{"compound": "OH-terminated amorphous SiO2 (4.1 OH nm⁻²)", "system": "Si atom (in H3OSi; bonded to 2 H and O, and to O of the surface) of the adsorbed product of the step O-SiH2I* + H2O → O-SiH2(OH)* + HI (earlier: SiH2I2 binds at O-H and loses I as HI), areal coverage of 0.69 per square nanometer", "method": "r²SCAN ΔSCF on r²SCAN+rVV10 geometries", "remark": "its lab check passed, but had no case like this; one small patch, and a learned potential made the glass; the surface is metastable, as it has a lower form; the product may have lower forms", "Si 2p3/2 XPS peak position on a binding-energy scale zeroed at the adsorbate-free surface's vacuum level and calibrated with one measured line [eV]": 107.90, "silicon 2p3/2 core-electron binding energy shift (ΔCEBE) from the same level in the substrate [eV]": -0.96, "initial-state Si 2p3/2 chemical shift referenced to the substrate signal [eV]": -1.28, "Si 2p3/2 core-level shift from the substrate line (final-state part only) [eV]": 0.32}
{"compound": "pristine C54 TiSi2(001)", "system": "surface Si atom (bonded to Si, and to 3 O of the adsorbate; 0.5 Å above the adsorbate-free surface's top heavy atom) beside reacted O3 (split into 3 × O (on Si and Ti)), areal coverage of 0.64 per square nanometer", "method": "r²SCAN ΔSCF on r²SCAN+rVV10 geometries", "remark": "its lab check passed, but had no case like this; the thin slab distorts; the surface is metastable, as it has a lower form; other products may be lower", "EB(Si 2p3/2) (EF = 0, calibrated to one experimental line) [eV]": 101.10, "silicon 2p3/2 core-electron binding energy shift (ΔCEBE) from the same level in the substrate [eV]": 2.13, "initial-state Si 2p3/2 chemical shift referenced to the substrate signal [eV]": 1.20, "Si 2p3/2 core-level shift from the substrate line (final-state part only) [eV]": 0.93}
{"compound": "H-terminated 4H-SiC(0001) (one H per surface Si)", "system": "surface Si atom (bonded to 3 C, and to O of the adsorbate; 0.1 Å below the adsorbate-free surface's top heavy atom) beside reacted RuO4 (split into ORu (on C and Si) and 3 × OH (with H from the slab, on Si)), areal coverage of 1.02 per square nanometer", "method": "PBEsol ΔSCF on r²SCAN+rVV10 geometries", "remark": "its lab check passed, but had no case like this; other products may be lower", "Si 2p3/2 XPS peak position on a binding-energy scale zeroed at the adsorbate-free surface's vacuum level and calibrated with one measured line [eV]": 106.13, "silicon 2p3/2 core-electron binding energy shift (ΔCEBE) from the same level in the substrate [eV]": 0.55}
{"compound": "adsorbate-free Si(100) with buckled Si-Si dimers in a p(2×2) arrangement", "system": "surface Si atom (bonded to 4 Si, and to Ti of the adsorbate; 1.6 Å below the adsorbate-free surface's top heavy atom) beside reacted TiI4 (split into I3Ti (on Si) and I (on Si)), areal coverage of 0.85 per square nanometer", "method": "r²SCAN ΔSCF on r²SCAN+rVV10 geometries", "remark": "its lab check passed, but had no case like this; other products may be lower", "Si 2p3/2 XPS peak position on a binding-energy scale zeroed at the adsorbate-free surface's vacuum level and calibrated with one measured line [eV]": 104.22, "silicon 2p3/2 core-electron binding energy shift (ΔCEBE) from the same level in the substrate [eV]": -0.02, "initial-state Si 2p3/2 chemical shift referenced to the substrate signal [eV]": 0.00, "Si 2p3/2 core-level shift from the substrate line (final-state part only) [eV]": -0.02}
{"compound": "bare CoSi2(111), ending in a Si-Co-Si trilayer", "system": "surface Si atom (bonded to 3 Co and 2 Si, and to Cl and Hf of the adsorbate; 0.1 Å below the adsorbate-free surface's top heavy atom; one of 2 alike) beside reacted HfCl4 (split into Cl3Hf (on Co and Si) and Cl (on Co and Si)), coverage 0.91 per nm²", "method": "r²SCAN ΔSCF on r²SCAN+rVV10 geometries", "remark": "its lab check passed, but had no case like this; other products may be lower", "EB(Si 2p3/2) (EF = 0, calibrated to one experimental line) [eV]": 99.47, "silicon 2p3/2 core-electron binding energy shift (ΔCEBE) from the same level in the substrate [eV]": 0.08, "initial-state Si 2p3/2 chemical shift referenced to the substrate signal [eV]": 0.15, "Si 2p3/2 core-level shift from the substrate line (final-state part only) [eV]": -0.07}
{"compound": "bare Ge(100), with buckled dimers (p(2×2))", "system": "Si atom (in C3H9Si; bonded to 3 C, and to Ge of the surface) of the adsorbed product of the step SiMe3(NMe2) → SiMe3* + NMe2*, coverage 0.78 per nm²", "method": "HSE06 ΔSCF on r²SCAN+rVV10 geometries", "remark": "its lab check passed, but had no case like this; the product may have lower forms", "Si 2p3/2 XPS peak position on a binding-energy scale zeroed at the adsorbate-free surface's vacuum level and calibrated with one measured line [eV]": 104.71}
{"compound": "amorphous Si3N4 with 4.3 F and 4.3 NH per nm²", "system": "surface Si atom (bonded to 4 N; 3.0 Å below the surface's top heavy atom; one of 7 alike)", "method": "HSE06 ΔSCF on r²SCAN+rVV10 geometries", "remark": "its lab check passed, but had no case like this; one small patch, and a learned potential made the glass; the surface is metastable, as it has a lower form", "Si 2p3/2 core ionization energy (vacuum-level reference, calibrated using one measured peak) [eV]": 107.08}
{"compound": "bare, unpassivated NiSi(010) (space group No. 62, Pnma setting, b shortest)", "system": "Si atom (in CH3Cl2Si; bonded to C and 2 Cl, and to Si of the surface) of reacted SiMeCl3 (split into CH3Cl2Si (on Ni and Si) and Cl (on Si)), areal coverage of 0.89 per square nanometer", "method": "PBEsol ΔSCF on r²SCAN+rVV10 geometries", "remark": "its lab check passed, but had no case like this; the thin slab distorts; the surface is metastable, as it has a lower form; other products may be lower", "EB(Si 2p3/2) (EF = 0, calibrated to one experimental line) [eV]": 101.32, "silicon 2p3/2 core-electron binding energy shift (ΔCEBE) from the same level in the substrate [eV]": 1.55}
{"compound": "(OH + H)/Si0.5Ge0.5(100) (Si–OH and Ge–H on each dimer, alternate sides of the row)", "system": "surface Si atom (bonded to O, Si and Ge, and to O of the adsorbate; 1.4 Å below the adsorbate-free surface's top heavy atom) beside reacted acetic acid (inserted into a surface Ge-Si bond), areal coverage of 0.82 per square nanometer", "method": "r²SCAN ΔSCF on r²SCAN+rVV10 geometries", "remark": "one random arrangement of the alloy; other products may be lower", "Si 2p3/2 XPS peak position on a binding-energy scale zeroed at the adsorbate-free surface's vacuum level and calibrated with one measured line [eV]": 105.28, "silicon 2p3/2 core-electron binding energy shift (ΔCEBE) from the same level in the substrate [eV]": 1.65, "initial-state Si 2p3/2 chemical shift referenced to the substrate signal [eV]": 0.88, "Si 2p3/2 core-level shift from the substrate line (final-state part only) [eV]": 0.77}
{"compound": "fluorinated monoclinic HfO2(001) surface with 7.6 bridging F atoms per nm²", "system": "Si atom (in C3H9Si; bonded to 3 C, and to O of the surface) of reacted SiMe3Cl (split into C3H9Si (on O) and Cl (on Hf)), areal coverage of 0.95 per square nanometer", "method": "r²SCAN ΔSCF on r²SCAN+rVV10 geometries", "remark": "its lab check passed, but had no case like this; one of several forms of this termination; the surface is metastable, as it has a lower form; other products may be lower", "Si 2p3/2 XPS peak position on a binding-energy scale zeroed at the adsorbate-free surface's vacuum level and calibrated with one measured line [eV]": 106.40}
{"compound": "(2×2)-O_fcc/Ir(111) at θ_O = 0.25", "system": "Si atom (bonded to O and 3 Ir of the surface) of reacted SiH3 (split into Si (on Ir and O), OH (with O from the slab, with no bond to the surface) and 2 × H (on Ir)), areal coverage of 0.98 per square nanometer", "method": "r²SCAN ΔSCF on r²SCAN+rVV10 geometries", "remark": "its lab check passed, but had no case like this; other products may be lower", "EB(Si 2p3/2) (EF = 0, calibrated to one experimental line) [eV]": 100.43}
{"compound": "clean RuAl(110) surface", "system": "Si atom (in SiH; bonded to H, and to 2 Ru of the surface) of reacted SiH3 (split into SiH (on Ru) and 2 × H (on Ru)), areal coverage of 1.00 per square nanometer", "method": "RPBE ΔSCF on r²SCAN+rVV10 geometries", "remark": "its lab check passed, but had no case like this; other products may be lower", "EB(Si 2p3/2) (EF = 0, calibrated to one experimental line) [eV]": 99.26}
{"compound": "bare Ru(0001)", "system": "Si atom (bonded to N and 3 C) of intact adsorbed SiMe3(NEt2), coverage 0.99 per nm²", "method": "r²SCAN ΔSCF on r²SCAN+rVV10 geometries", "remark": "its lab check passed, but had no case like this; the hole is probably overscreened in this small cell", "EB(Si 2p3/2) (EF = 0, calibrated to one experimental line) [eV]": 101.13}
{"compound": "bare alpha-Al2O3 (0001)", "system": "Si atom (in C2H6FSi; bonded to F and 2 C, and to O of the surface) of reacted SiMe3F (split into C2H6FSi (on Al and O) and CH3 (on Al)), areal coverage of 0.73 per square nanometer", "method": "PBEsol ΔSCF on r²SCAN+rVV10 geometries", "remark": "its lab check passed, but had no case like this; other products may be lower", "Si 2p3/2 XPS peak position on a binding-energy scale zeroed at the adsorbate-free surface's vacuum level and calibrated with one measured line [eV]": 107.54}
{"compound": "amorphous InGaZnO4 with 6.9 OH per nm²", "system": "Si atom (bonded to 4 Cl, and to 2 O of the surface) of intact adsorbed SiCl4, coverage 0.86 per nm²", "method": "HSE06 ΔSCF on r²SCAN+rVV10 geometries", "remark": "its lab check passed, but had no case like this; one small patch, and a learned potential made the glass; the surface is metastable, as it has a lower form; at best metastable, as a reacted form is lower", "Si 2p3/2 XPS peak position on a binding-energy scale zeroed at the adsorbate-free surface's vacuum level and calibrated with one measured line [eV]": 108.44}